Crystal  Case  Theory  Result
[Ga(C3H4N2)2(H2O)4]³⁺(aq)  octahedral, singlet, ligand bound by 2 ring N, protonated at ring N ×2; ligand, in any protonation state: pyrazole  ωB97M-V/SMD//B3LYP-D4 with no outer waters  Ga–N(ring) Wiberg bond index 0.49; lowest Ga–OH2 Wiberg bond index 0.37; largest Ga–O(water) Wiberg bond index 0.39
aqueous species Ga(C7H3NO4)(H2O)3⁺  octahedral, singlet, ligand bound by 2 carboxyl O and 1 ring N; ligand, in any protonation state: dipicolinate  ωB97M-V/SMD//B3LYP-D4 with no outer waters  Ga–N(ring) Wiberg bond index 0.40; Wiberg bond order between gallium and the coordinated carboxyl oxygen 0.43; lowest Ga–OH2 Wiberg bond index 0.37; largest Ga–O(water) Wiberg bond index 0.42
aqueous species Ga(CH3N5)2(OH)2(H2O)2⁺  octahedral, singlet, ligand bound by 2 ring N, protonated at ring N ×2; ligand, in any protonation state: 5-aminotetrazolate  ωB97M-V/SMD//B3LYP-D4 with no outer waters  Ga–N(ring) Wiberg bond index 0.41; gallium–hydroxo Wiberg bond order (WBO) 0.59; Ga–O(H2O) WBI 0.29
aqueous [Ga(C5H5N)(H2O)5]³⁺  octahedral, singlet, ligand bound by 1 ring N; ligand, in any protonation state: pyridine  ωB97M-V/SMD//B3LYP-D4 with no outer waters  Ga–N(ring) Wiberg bond index 0.48; lowest Ga–OH2 Wiberg bond index 0.39; largest Ga–O(water) Wiberg bond index 0.40